First-principles data

[DD-RSH-CAM] 3R-MoS2 (space group R3m), interstitial W: d_min(W–S), q = +2 = 2.33 Å, d_min(W–S), q = +1 = 2.33 Å, d_min(W–S), q = 0 = 2.32 Å
[r²SCAN+rVV10] 1T-HfS₂ (space group No. 164), point defect W_Hf: d_min(W–S), q = +1 = 2.31 Å, tungsten displacement from the lattice site in the +1 charge state = 0.14 Å, d_min(W–S), q = 0 = 2.46 Å, tungsten displacement from the lattice site in the 0 charge state = 0.01 Å, d_min(W–S), q = -1 = 2.51 Å, tungsten displacement from the lattice site in the -1 charge state = 0.00 Å